amorphous InGaZnO4 generated with a cooling rate of 3 K/ps, 96 O atoms, defect-free, quenched sample 7 by LAK on r2SCAN geometries (remark: such values missed their lab check; a learned potential made the glass) -> mean size of the quadrupole coupling C_Q of ¹⁷O (over all) 3.41 MHz, mean size of the quadrupole coupling C_Q of ¹⁷O (over the 47 bonded to 3 metals) 4.48 MHz, mean size of the quadrupole coupling C_Q of ¹⁷O (over the 47 bonded to 4 metals) 2.39 MHz
amorphous indium gallium zinc oxide with an atomic ratio of In:Ga:Zn = 2:2:1, 98 O atoms, defect-free, quenched sample 6 by LAK on r2SCAN geometries (remark: such values missed their lab check; a learned potential made the glass) -> mean size of the quadrupole coupling C_Q of ¹⁷O (over all) 3.83 MHz, mean size of the quadrupole coupling C_Q of ¹⁷O (over the 60 bonded to 3 metals) 4.37 MHz, mean size of the quadrupole coupling C_Q of ¹⁷O (over the 38 bonded to 4 metals) 2.99 MHz